DFT results

ZrN (Fm-3m), B trapped at a vacancy of N, B next to 6 Zr by r²SCAN => shortest boron-zirconium distance 2.30 angstrom, off-center displacement of B from the vacancy at the nearest ideal N site 0.00 angstrom